film of I-42m copper zinc germanium selenide (101) on P-3m1 lanthanum oxide (0001)
functional: r2SCAN+rVV10
work of separation: 1.04 J m-2
d_min (film–substrate): 1.77 Å
interfacial dipole shift: 1.48 eV

film of Pnma dicobalt silicide (100) on Cmcm BaPd(010)
functional: r2SCAN+rVV10
work of separation: 1.87 J m-2
d_min (film–substrate): 2.33 Å
contact potential difference V_CPD: 2.24 eV